Computed values

With r2SCAN+rVV10, we obtain for La4SnAs2Se in P2/m an interband imaginary permittivity ε″ at 0.5 eV of 23, an interband imaginary permittivity ε″ at 0.75 eV of 20, an interband imaginary permittivity ε″ at 1 eV of 13, an interband imaginary permittivity ε″ at 1.25 eV of 10, an interband imaginary permittivity ε″ at 1.5 eV of 9.0 and an interband imaginary permittivity ε″ at 2 eV of 7.4.